amorphous InGaZnO4, O atom (bonded to 2 Ga and 2 Zn; 3.23 Å from the defect) at interstitial H (charge -1; as a hydroxyl; nearest metals Zn at 2.4 Å, In at 2.6 Å, In at 2.6 Å, Zn at 2.8 Å and In at 3.2 Å) | r²SCAN (remark: such values missed their lab check; a learned potential made the glass; it may ionize in a larger cell; metals trap two of the electrons, and in HSE06 such forms are almost never as stable as charge +1; includes a lasting rearrangement of the glass) | ¹⁷O quadrupolar coupling constant C_Q: -3.08 MHz | electric-field-gradient (EFG) asymmetry η: 0.71
reactant complex of the gas-phase protolysis Ru(EtCp)(dmpd) + HCl → Ru(dmpd)Cl + EtCpH, singlet; EtCpH: 1-ethylcyclopentadiene, dmpd: 2,4-dimethylpentadienyl | ωB97X-D3(BJ) | H–C distance (bond formed in the reaction): 2.61 angstrom | Mayer bond index of the H-C bond that the reaction creates: 0.02
orthorhombic CuS, crystal structure from r²SCAN, cell edges a, b, c in order of increasing length | HSE06 + Boltzmann transport with a constant mean free path (remark: not checked against measurements) | three-axis-averaged transverse orbital Δρ/ρ(0) at Bℓ = 100 T nm (ℓ the mean free path): 0.79 % | three-axis-averaged transverse orbital Δρ/ρ(0) at Bℓ = 1000 T nm (ℓ the mean free path): 28 % | ordinary (orbital) longitudinal magnetoresistance averaged over three axes at a field–mean-free-path product of 100 T nm: 0.53 % | ordinary (orbital) longitudinal magnetoresistance averaged over three axes at a field–mean-free-path product of 1000 T nm: 5.8 %
glassy Si4O5N2, one CO2 molecule, lowest-energy site in one cell, centered 2.72 Å from the nearest atom of the pristine glass, shortest contact C–O 2.74 Å | rev-vdW-DF2 on r²SCAN+rVV10 geometries (remark: not checked against measurements; a learned potential made the glass; for the intact gas, which may also react with the glass) | solution energy (relative to the free gas, negative if bound): -0.41 eV
CuAu-ordered GaAlAs2 in P-4m2, Si on Al's site, an ordered alloy, with the pure elements as reservoirs | r²SCAN with HSE06 band edges (remark: not checked against measurements) | energy of defect formation with the Fermi level at the gap centre: 1.34 eV | most stable charge state with the Fermi level at midgap: 1 e
isolated Ga⁰–Kr⁰ atom pair, lowest potential curve found, separated-atom asymptote set to zero | scalar-relativistic MP2 (remark: not checked against measurements) | potential energy of interaction with the atoms 2.4 Å apart: 0.905 eV | potential energy of interaction with the atoms 2.6 Å apart: 0.447 eV | potential energy of interaction with the atoms 2.8 Å apart: 0.202 eV | potential energy of interaction with the atoms 3 Å apart: 0.075 eV | potential energy of interaction with the atoms 3.25 Å apart: 0.001 eV
Ir in Fm-3m, no. 225, Ti-Ti pair (Ti on Ir's site), 108-site supercell, pair separation 3.81 Å, lattice-site separation 3.85 Å, 4 common host neighbors | r²SCAN | excess relaxation volume of the pair over the two separated defects combined: 0.1 Å^3 | greatest distance moved by a host atom: 0.03 angstrom | Ti Bader charge: 1.59 e | nearest Ti–Ir separation: 2.70 angstrom | off-center displacement of Ti: 0.02 angstrom
the gas-phase reaction Mo(CO)5 + SiF(OH)(OSiH3)2 → MoH(OSiF(OSiH3)2)(CO)5, second reactant: a molecular model of a silanol beside a fluoride; surface modeled: silica | ωB97X-D3(BJ) | molar activation entropy from infinitely separated reactants along the singlet reaction path at 1 bar and 298 K: -200.7 J/(mol K) | ΔZPVE from the separated reactants to the singlet TS: -8.8 kJ mol⁻¹
sinoite (Si2ON2), Re_Si | G0W0 from r²SCAN + r²SCAN relaxation energies (remark: spin-orbit coupling matters here, and is left out; less sure for a partly filled d or f shell; an unsure finite-size correction; the host's gap may be too narrow; not converged with the cell's size; not checked against measurements) | charge-state transition level (2−/3−) referenced to the VBM: 6.19 eV
Mo-doped Cu(110) (one substitutional dopant, site 1.2 Å below the surface) | r²SCAN+rVV10 on rescaled rev-vdW-DF2 geometries (remark: the same calculation in rev-vdW-DF2 missed its lab check on pure metals) | energy to replace one copper atom with molybdenum using the elemental solids as reservoirs: 1.91 eV | seg. energy (ref. like site at depth 3.7 Å, negative favors this site): 0.01 eV
gas-phase dissociative electron attachment e⁻ + Ge(OMe) → Ge + OCH3⁻ | CCSD(T)//ωB97X-D3(BJ) (remark: not checked against measurements; an atom's spin-orbit lowering may be too small) | reaction threshold energy from thermochemistry at 0 K: 2.16 eV
C_Si defect near the polar-face SiO2/4H-SiC interface, Si-terminated (0001) 4H-SiC/SiO2 interface 1, site 3.2 Å from it on the 4H-SiC side, bonded to 4 C | HSE (remark: one site in one model; this method missed its lab check) | A_iso(C-13) at the site of maximum spin density, q = +1: 68.7 MHz